Simulation summary

Compound & Space group & Case & Theory & Remark & Result \\
\hline
Mo & Im-3m & substitutional Cu-P pair (both on Mo sites), 108-site supercell, 2.64 Å apart, on lattice sites 2.73 Å apart, sharing 3 host neighbours & RPBE on rescaled r2SCAN geometries & the same calculation in r2SCAN missed its lab check on indium's pairs in Cu and Ag; may not be converged with the k-mesh & binding energy (positive for attraction) -0.052 eV \\
Al$_{0.75}$Sc$_{0.25}$N, layered hexagonal, buckling suppressed by constraint, cation-site dopants Ca (8.33%) and Zr (8.33%) & - & stress-free, one quasi-random Al28Sc12Zr4Ca4N48 cell & LDA & not checked against measurements & unit-cell parameter a 3.469 angstrom; lattice constant c 4.321 angstrom \\
phosphosilicate glass with one P to eight Si (modelled as Si32P4O74) & - & reaction P-O + CH3OH → P-OCH3 + H-O of one molecule with one P-O bond, at one 1.59 Å bond picked for a low product, with the attacked P bonded to 4 O, and the leaving O to 2 P at an angle of 132° to the bond, with the molecule beside it, before it reacts & r2SCAN+rVV10 & the glass is a bond-switching model & q$_{Bader}$(attacked P) 3.76 e; Bader charge on the leaving O atom -1.56 e; Bader charge of the oxygen from the molecule -1.21 e; Bader effective charge of the H atom that undergoes transfer 0.64 e \\
zinc-blende ZnS & F-43m & Ag$_{\mathrm{Zn}}$-V$_{\mathrm{Zn}}$, in its lowest form at each charge & DD-r2SCAN & not checked against measurements & (2-/-) thermodynamic transition level above the valence band edge 1.59 eV; pressure coefficient of the energy separation from the VBM up to the (-1/-2) level -16 meV/GPa; pressure coefficient of the (-1/-2) transition level relative to the conduction band, as depth below the CBM 78 meV/GPa \\
amorphous gallium zinc oxide with an atomic Ga:Zn ratio of 1:2 & - & O atom (bonded to 1 Ga and 2 Zn; 2.98 Å from the defect) (the higher in coupling of 2 such) at an O vacancy with one H 4.0 Å away (charge -1; as H on metal; the missing O was bonded to 1 Ga and 2 Zn; the metals nearest to the vacant site are Zn at 1.4 Å, Zn at 1.7 Å, Ga at 2.1 Å, Ga at 3.1 Å and Zn at 3.2 Å) & LAK on r2SCAN geometries & such values missed their lab check; a learned potential made the glass; metals trap two of the electrons, and in HSE06 such forms are almost never as stable as charge +1 & NQCC C_Q for ¹⁷O 3.89 MHz \\
the gas-phase protolysis MoH2Cp2 + HN(CH3)2 → MoH(N(CH3)2)Cp2 + H2 & - & - & r2SCAN-D4//ωB97X-D3(BJ) & the same calculation in ωB97M-V missed its lab check on transition metals' reaction enthalpies & heat of reaction ΔH at 298 K 41.8 kJ mol⁻¹ \\
the reaction Al(CH3CH(CH2)CH3)2F* → Al(CH3CH(CH2)CH3)F* + CH3CH(CH2)CH3* on Al-terminated D023-ZrAl3(110) & - & - & optB88-vdW//rev-vdW-DF2 & the same calculation in rev-vdW-DF2 missed its lab check & reaction barrier measured from the adsorbed reactant 0.02 eV; apparent activation energy relative to the gas-phase reactant -1.80 eV \\
W in place of Ti at the head-to-tail 90° domain wall on (101) in tetragonal PbTiO3 & - & charge +2, defect at (0.5, 0.5, 0.5) of the non-polar parent's cell, one defect per 89 Å² of wall & r2SCAN on r2SCAN+rVV10 geometries & not checked against measurements; the periodic cell distorts the wall's potential step; uncorrected for its images' field, which can attract the wall; a lower bound & overall activation energy for the domain wall to cross the defect, easier direction 0.170 eV; E$_a$ for domain-wall motion past the defect (overall, hard direction) 0.278 eV \\
the gas-phase protolysis Ta(CH3O)5 + N2H4 → Ta(NH2NH)(CH3O)4 + CH3OH & - & - & ωB97X-D3(BJ) & - & bond length r(Ta–O) (reactant 1, reacting bond) 1.92 angstrom; Ta–O Mayer bond order in the first reactant (reacting bond) 1.05; Hirshfeld charge q_Ta in reactant 1 0.87 e; reacting H-N bond distance in reactant 2 1.02 angstrom; MBO(H–N) for the reacting bond in the second reactant 0.99 \\
the reaction SiCl4* → SiCl3* + Cl* on Co/Si-terminated CoSi(100) precovered with 3.4 CO per nm² & - & 1.17 nm² cell & optB88-vdW//rev-vdW-DF2 & the same calculation in rev-vdW-DF2 missed its lab check on clean surfaces' barriers; any barrier to entering the layer is left out; DFT didn't follow the whole path & apparent activation energy relative to the gas-phase reactant -0.42 eV \\
outward diffusive transport of N at the mixed Al–Ir termination of IrAl(110) & - & the most weakly bound atom of an adsorbed layer of 5.9 N atoms/nm² (3 per cell), with the others left on the surface, from its most stable site up to 2.15 Å deep to that on the surface & r2SCAN+rVV10 + harmonic transition-state theory on rescaled rev-vdW-DF2 geometries and vibrations & not checked against measurements; the layer reconstructs the surface, and other reconstructions may be lower; a lower route may have been missed; the saddle leads to a state with another adatom moved & lg(k/s⁻¹) at 200 °C 3.4; lg(k/s⁻¹) at 300 °C 5.1; lg(k/s⁻¹) at 400 °C 6.3 \\
magnesium oxide (MgO) & - & F$_{\mathrm{O}}$-V$_{\mathrm{Mg}}$, charge +2, spin 3/2, about C2v symmetry, nucleus: O with 6 Mg at 2.04 to 2.14 Å, 2.95 Å from the atom with the most spin, mean of 2 alike & HSE06 & HSE06, which gave the structure, may spread the hole too far & integrated p spin density inside the atomic PAW sphere 0.026 electrons \\
amorphous In-Ga-Zn oxide (In:Ga:Zn = 2:1:2) & - & O atom (neighbours Ga at 1.88 Å (which has 5 O), Zn at 2.04 Å (4 O), In at 2.18 Å (4 O), In at 2.25 Å (6 O); 2.43 Å from the defect) at an O vacancy (charge +2; the missing O was bonded to 2 In and 1 Zn; nearest metals In at 1.7 Å, In at 2.4 Å, Zn at 2.8 Å, Ga at 3.1 Å and Zn at 3.5 Å) & r2SCAN with half a core hole & such values missed their lab check; a learned potential made the glass & O K-edge XAS onset shift vs. the same atom in the defect-free structure -0.72 eV; shift of the intensity-weighted mean energy of the O K-edge absorption vs. the same atom with the defect absent -0.34 eV \\
gas-phase dissociative electron attachment e⁻ + Ga(MeCp)Me → Ga(MeCp) + CH3⁻ & - & - & CCSD(T)//ωB97X-D3(BJ) & not checked against measurements & thermochemical threshold at 0 K 0.23 eV \\
O-vacancy center near the interface of a nitrided SiO$_2$ gate dielectric on polar-oriented 4H-SiC & - & 0.6 Å into the amorphous SiO2 from interface 2, the C face, (000-1), of 4H-SiC against nitrided SiO2, total charge 0, reaction: Si-C + H2 → Si-H + H-C & r2SCAN+rVV10 + transition-state theory with a kT/h prefactor & one path at one site in one model; may include a change elsewhere in the stack; not checked against measurements & log10(k$_{reverse}$ [s⁻¹]) at 125 °C, incl. ZPE -15.1; log10(k$_{reverse}$ [s⁻¹]) at 400 °C, incl. ZPE -3.4 \\
Si & - & B$_{\mathrm{Si}}$-Ni$_{\mathrm{i}}$, charge 0, spin 1/2, about Cs symmetry, nucleus: Si with 4 Si at 2.35 to 2.37 Å, 4.68 Å from the atom with the most spin & HSE06 & the isotropic part lacks core polarization & ²⁹Si principal hyperfine coupling constant (smallest in magnitude) -10.1 MHz; ²⁹Si A-tensor principal component of second-largest magnitude -10.5 MHz; largest-magnitude principal component of A(²⁹Si) -16.7 MHz \\